Computed values

a single Nb adatom on Ir(111) by r2SCAN+rVV10 (remark: this method missed its lab check on metal adatoms) => adsorption energy relative to the free atom (negative = bound) -7.089 eV
individual Mn atom on an uncovered MgO(100) substrate by HSE06+D3(BJ)//r2SCAN+rVV10 (remark: the same calculation in r2SCAN+rVV10 missed its lab check on metal adatoms) => adsorption energy relative to the free atom (negative = bound) -0.883 eV
single Zr atom adsorbed on monolayer MoTe2 by rev-vdW-DF2 (remark: the same calculation in r2SCAN+rVV10 missed its lab check on metal adatoms; a closer site of lower spin may have been missed) => adsorption energy relative to the free atom (negative = bound) -2.423 eV
single niobium atom on the (100) face of copper by PBEsol (remark: the same calculation in r2SCAN+rVV10 missed its lab check on metal adatoms) => adsorption energy relative to the free atom (negative = bound) -4.395 eV
a single Zn adatom on Mg(0001) by RPBE (remark: the same calculation in r2SCAN+rVV10 missed its lab check on metal adatoms) => adsorption energy relative to the free atom (negative = bound) -0.192 eV
Pt single adatom on one-layer WS2, 1.5% biaxial stretch by rev-vdW-DF2 (remark: the same calculation in r2SCAN+rVV10 missed its lab check on metal adatoms) => adsorption energy relative to the free atom (negative = bound) -2.900 eV
single zinc atom on the (100) face of rhodium by r2SCAN+rVV10 (remark: this method missed its lab check on metal adatoms; the program warned about an electronic state) => adsorption energy relative to the free atom (negative = bound) -2.720 eV
isolated Na atom adsorbed on the bare (101) facet of anatase TiO2 by HSE06+D3(BJ)//r2SCAN+rVV10 (remark: the same calculation in r2SCAN+rVV10 missed its lab check on metal adatoms; the program warned about an electronic state) => adsorption energy relative to the free atom (negative = bound) -2.462 eV
a single Cu adatom on Al(111) under 1.5% of biaxial tension by r2SCAN+rVV10 (remark: this method missed its lab check on metal adatoms) => adsorption energy relative to the free atom (negative = bound) -3.141 eV
individual As atom on an uncovered GaAs(110) substrate by rev-vdW-DF2 (remark: not checked against measurements) => adsorption energy relative to the free atom (negative = bound) -2.102 eV
single Sb atom adsorbed on the distorted bare (100) surface of cubic TaN by rev-vdW-DF2 (remark: not checked against measurements; a soft, vacancy-free slab, unlike the real crystal) => adsorption energy relative to the free atom (negative = bound) -3.105 eV
single sodium atom on the (0001) face of titanium by RPBE (remark: the same calculation in r2SCAN+rVV10 missed its lab check on metal adatoms) => adsorption energy relative to the free atom (negative = bound) -1.675 eV
single aluminum atom on the (100) face of palladium by RPBE (remark: the same calculation in r2SCAN+rVV10 missed its lab check on metal adatoms; the slab's magnetism may be an artefact) => adsorption energy relative to the free atom (negative = bound) -4.934 eV
isolated tungsten adatom on the (110) surface of tantalum subjected to 3% tensile biaxial strain by PBEsol (remark: the same calculation in r2SCAN+rVV10 missed its lab check on metal adatoms) => adsorption energy relative to the free atom (negative = bound) -7.372 eV
a single Ir adatom on Ni(111) under 1.5% of biaxial compression by RPBE (remark: the same calculation in r2SCAN+rVV10 missed its lab check on metal adatoms) => adsorption energy relative to the free atom (negative = bound) -4.446 eV